DFT results

compound & case & method & remark & result \\
\hline
GB diffusion of Si in the Σ5 (210)[001] symmetric tilt GB of fcc Ir & - & DFT-PBEsol & the same calculation in r2SCAN missed its lab check & Q along [001] (formation + migration) 2.32 eV; Q along [1$\bar{2}$0] (formation + migration) 2.79 eV; change in diffusion activation energy from bulk to boundary (direction of lowest activation energy) -1.29 eV; activation energy in the easiest direction minus the bulk value, plus the segregation energy -2.57 eV \\
diffusive transport of hydrogen along the Σ3[1$\bar{1}$0](111) symmetric tilt GB in aluminum (fcc) & - & RPBE & the same calculation in r2SCAN missed its lab check & Q along [1$\bar{1}$0] (formation + migration) 0.18 eV; Q along [11$\bar{2}$] (formation + migration) 0.18 eV; change in diffusion activation energy from bulk to boundary (direction of lowest activation energy) 0.01 eV; activation energy in the easiest direction minus the bulk value, plus the segregation energy -0.03 eV \\
N diffusion along the coincidence interface of Ir(111) with N-terminated WC-type TaN(0001) & surface cell ratio 16:13, misorientation 13.9°, ε1 = 2.7% and ε2 = 2.7% in TaN & DFT-r2SCAN & this method missed its lab check; an idealized interface; some host atoms leave their sites in the lowest form & Q along [$\bar{1}$01] (formation + migration) 1.18 eV; Q along [1$\bar{2}$1] (formation + migration) 1.18 eV; change in diffusion activation energy from bulk to boundary (direction of lowest activation energy) -1.08 eV; activation energy in the easiest direction minus the bulk value, plus the segregation energy -2.60 eV \\
migration of Co atoms through the bulk rhodium lattice & - & DFT-r2SCAN & this method missed its lab check & E$_a$ (diffusion, incl. any defect formation) 3.44 eV \\
Si diffusion along the (10-12)[1-210] symmetric tilt grain boundary in hcp Ru & - & RPBE & the same calculation in r2SCAN missed its lab check & Q along [1$\bar{2}$10] (formation + migration) 3.19 eV; Q along [10$\bar{1}$$\bar{1}$] (formation + migration) 3.71 eV \\
GB diffusion of Cl in the Σ5 (210)[001] symmetric tilt GB of fcc Au & - & DFT-PBEsol & the same calculation in r2SCAN missed its lab check & Q along [001] (formation + migration) 0.81 eV \\
Sn diffusion along the coincidence interface of Ir(111) with Ti-terminated TiN(111) & matched at 16:13 surface cells, rotated by 13.9°, TiN strained by 0.8% and 0.8% & DFT-r2SCAN & this method missed its lab check; an idealized interface; metastable, as the host can rebuild around the defect & Q along [$\bar{1}$01] (formation + migration) 3.53 eV; Q along [1$\bar{2}$1] (formation + migration) 3.53 eV; change in diffusion activation energy from bulk to boundary (direction of lowest activation energy) -0.35 eV; activation energy in the easiest direction minus the bulk value, plus the segregation energy -0.73 eV \\
diffusive transport of antimony along the Rh(111)/TiN(111) coincidence interface (TiN terminated by Ti) & surface cell ratio 16:13, misorientation 13.9°, ε1 = -0.4% and ε2 = -0.4% in TiN & DFT-r2SCAN & this method missed its lab check; an idealized interface & Q along [$\bar{1}$01] (formation + migration) 3.03 eV; Q along [1$\bar{2}$1] (formation + migration) 3.03 eV; change in diffusion activation energy from bulk to boundary (direction of lowest activation energy) -0.32 eV; activation energy in the easiest direction minus the bulk value, plus the segregation energy -0.54 eV \\
Cl diffusion along the Σ13 (510)[001] symmetric tilt grain boundary in fcc Cu & - & DFT-r2SCAN & this method missed its lab check & Q along [001] (formation + migration) 1.01 eV; Q along [1$\bar{5}$0] (formation + migration) 2.26 eV; change in diffusion activation energy from bulk to boundary (direction of lowest activation energy) -0.43 eV; activation energy in the easiest direction minus the bulk value, plus the segregation energy -2.13 eV \\
Sb diffusion along the coincidence interface of Rh(111) with Al-terminated α-Al$_2$O$_3$(0001) & surface cell ratio 3:1, misorientation 30°, ε1 = -2.2% and ε2 = -2.2% in Al$_2$O$_3$ & DFT-r2SCAN & this method missed its lab check; an idealized interface; the cell's two interfaces act on each other across the thin layer & Q along [$\bar{1}$01] (formation + migration) 2.44 eV; Q along [1$\bar{2}$1] (formation + migration) 2.44 eV; change in diffusion activation energy from bulk to boundary (direction of lowest activation energy) -0.92 eV; activation energy in the easiest direction minus the bulk value, plus the segregation energy -1.85 eV \\
F diffusion along the coincidence interface of Cu(111) with bcc Ta(110) & commensurate 14:10 supercell, rotated 10.2°, with Ta strained 3.1%/-2.7% & RPBE & the same calculation in r2SCAN missed its lab check; an idealized interface & Q along [$\bar{1}$01] (formation + migration) 1.09 eV; Q along [1$\bar{2}$1] (formation + migration) 1.09 eV; change in diffusion activation energy from bulk to boundary (direction of lowest activation energy) 0.05 eV; activation energy in the easiest direction minus the bulk value, plus the segregation energy -1.43 eV \\
in-plane C diffusion along the coincidence interface between Cu(111) and Si-terminated 3C-SiC(111) & surface cell ratio 13:9, misorientation 13.9°, ε1 = -1.4% and ε2 = -1.4% in SiC & RPBE & the same calculation in r2SCAN missed its lab check; an idealized interface & Q along [$\bar{1}$01] (formation + migration) 0.75 eV; Q along [1$\bar{2}$1] (formation + migration) 0.75 eV; change in diffusion activation energy from bulk to boundary (direction of lowest activation energy) -0.31 eV; activation energy in the easiest direction minus the bulk value, plus the segregation energy -0.74 eV \\